Simulation summary

hybrid DFT (HSE06) run on C on Si's site near the interface of SiO2 on the polar faces of 4H-SiC (model 3), 1.6 Å into the 4H-SiC from interface 2, the C face, (000-1), of 4H-SiC against SiO2, at a site bonded to 4 C (remark: one site in one model; one charge is only metastable; this method missed its lab check; includes rebonding) finished: E_opt(-1 → 0) above E_V of 4H-SiC = 1.07 eV, Franck-Condon shift in the final state of the -1 → 0 charge transition = 2.76 eV, ΔQ = (Σ m_i ΔR_i²)^½ between charge states 0 and -1 = 5.3 amu^½ Å
hybrid DFT (HSE06) run on a Si vacancy near the interface of Al2O3 on 4H-SiC(0001), 5.9 Å into the 4H-SiC from interface 1, the Si face, (0001), of 4H-SiC against Al2O3, at a site bonded to 4 C (remark: one site in one model; this method missed its lab check) finished: E_opt(-2 → -3) above E_V of 4H-SiC = 3.03 eV, Franck-Condon shift in the final state of the -2 → -3 charge transition = 0.34 eV, E_opt(-3 → -2) above E_V of 4H-SiC = 2.35 eV, Franck-Condon shift in the final state of the -3 → -2 charge transition = 0.34 eV, ΔQ = (Σ m_i ΔR_i²)^½ between charge states -2 and -3 = 0.9 amu^½ Å